Calculated properties

r2SCAN+rVV10 gives the etch step (*Ge)2GeF2 + HF(g) + HF(g) → (*Ge)GeF3 + *GeH + HF(g) (HF breaking the Ge-Ge back bond, with a second HF as the proton's relay; once the site has reacted with 1 HF) on Ge(111):H (1 H per top Ge) (A_cell = 1.25 nm²) a r(Ge–F) (newly formed bond, product) of 1.74 Å and a r(Ge–H) (newly formed bond, product) of 1.52 Å.